First-principles data

formula, space group, system, functional, V/N [Å3/atom]
tetragonal TaWSb2, "P-4m2, #115", ISPIN = 1, DFT (r2SCAN), 29.1